First-principles data

Formula  Symmetry  Case  Functional  Result
ZnSe  -  (001) in-plane biaxial strain of +1.5%  PET-MAD-S 1.6 (machine-learned potential)  energy relative to the unstrained cell 2.644 meV/atom; mean in-plane stress, positive in tension 1.191 GPa
rock-salt SrS  Fm-3m  +3% biaxial strain in the (111) plane  DFT-LDA  energy relative to the unstrained cell 13.69 meV/atom; mean in-plane stress, positive in tension 2.751 GPa
InGaN$_2$  #166  (0001)-plane biaxial strain: -3%, cell clamped out of plane  DFT (PBEsol)  energy relative to the unstrained cell 33.64 meV/atom; mean in-plane stress, positive in tension -17.38 GPa
B$_2$NP  #38  uniaxial ε_[100] = -4.5%, ε$_⊥$ = 0  PBE+D3(BJ)  energy relative to the unstrained cell 34.46 meV/atom; uniaxial stress, positive in tension -22.50 GPa
FeAs$_2$  #58  ε_[100] = +3%, uniaxial  r2SCAN meta-GGA  energy relative to the unstrained cell 11.85 meV/atom; uniaxial stress, positive in tension 8.462 GPa
Ge$_2$Si  #141  (001) in-plane biaxial strain of +3%  DFT (PBE)  energy relative to the unstrained cell 15.96 meV/atom; mean in-plane stress, positive in tension 3.578 GPa
rock-salt LaP  -  ε_[001] = +1.5%, uniaxial  r2SCAN meta-GGA  energy relative to the unstrained cell 2.924 meV/atom; uniaxial stress, positive in tension 2.180 GPa
NbSiAs  #129  (001) in-plane biaxial strain of +1%  MACE-MPA-0 (machine-learned potential)  energy relative to the unstrained cell 3.849 meV/atom; mean in-plane stress, positive in tension 3.760 GPa
Pt  -  ε_[110] = +1.5%, uniaxial  MACE-MPA-0 (machine-learned potential)  energy relative to the unstrained cell 1.303 meV/atom; uniaxial stress, positive in tension 1.632 GPa
Zn2STe  P-4m2  +3% biaxial strain in the (001) plane, other dimensions held  Stillinger-Weber (force field)  energy relative to the unstrained cell 25.90 meV/atom; mean in-plane stress, positive in tension 5.166 GPa
2H-SiC  #186  sheared by +2.25% between the [0001] and [11$\bar{2}$0] axes  PET-MAD-S 1.6 (machine-learned potential)  energy relative to the unstrained cell 2.325 meV/atom; shear stress 3.223 GPa
CdAs$_2$  #98  (001) in-plane biaxial strain of -1.6%  DFT (PBEsol)  energy relative to the unstrained cell 2.663 meV/atom; mean in-plane stress, positive in tension -0.976 GPa
zinc-blende ZnS  -  (001) in-plane biaxial strain of -2%  DFT (PBE)  energy relative to the unstrained cell 4.633 meV/atom; mean in-plane stress, positive in tension -1.863 GPa
GaSb  -  (110) in-plane biaxial strain of -0.75%  DFT (PBE)  energy relative to the unstrained cell 1.019 meV/atom; mean in-plane stress, positive in tension -0.744 GPa
fluorite-type SrF$_2$  -  (001) in-plane biaxial strain of -2.4%  DFT (PBEsol)  energy relative to the unstrained cell 8.937 meV/atom; mean in-plane stress, positive in tension -3.459 GPa
GaP  -  (001) in-plane biaxial strain of -1.5%  GFN1-xTB (tight binding)  energy relative to the unstrained cell 3.485 meV/atom; mean in-plane stress, positive in tension -1.694 GPa
WC-type MoP  -  uniaxial ε_[11$\bar{2}$0] = -1.5%, ε$_⊥$ = 0  PET-OMAD-S (machine-learned potential)  energy relative to the unstrained cell 3.066 meV/atom; uniaxial stress, positive in tension -4.770 GPa
TiSiC$_2$  #156  ε_[11$\bar{2}$0] = +2.25%, uniaxial  r2SCAN meta-GGA  energy relative to the unstrained cell 4.721 meV/atom; uniaxial stress, positive in tension 5.767 GPa
cubic Na$_2$S  -  (001) in-plane biaxial strain of -2%  DFT-LDA  energy relative to the unstrained cell 3.919 meV/atom; mean in-plane stress, positive in tension -1.450 GPa
CdTe  -  (001) in-plane biaxial strain of +2%  DFT-LDA  energy relative to the unstrained cell 3.510 meV/atom; mean in-plane stress, positive in tension 0.852 GPa
cubic BAs  #216  ε_[111] = +4.5%, uniaxial  MACE-MPA-0 (machine-learned potential)  energy relative to the unstrained cell 22.41 meV/atom; uniaxial stress, positive in tension 11.59 GPa
alpha-GeTe  R3m  +1.6% biaxial strain in the (0001) plane, other dimensions held  SCAN  energy relative to the unstrained cell 4.676 meV/atom; mean in-plane stress, positive in tension 1.829 GPa
alpha-Sn  Fd-3m  -0.5% biaxial strain in the (001) plane  PET-OMAD-S (machine-learned potential)  energy relative to the unstrained cell 0.337 meV/atom; mean in-plane stress, positive in tension -0.301 GPa
InAl$_2$NAs$_2$  #119  (001) in-plane biaxial strain of +2%  DFT (PBEsol)  energy relative to the unstrained cell 5.936 meV/atom; mean in-plane stress, positive in tension 2.542 GPa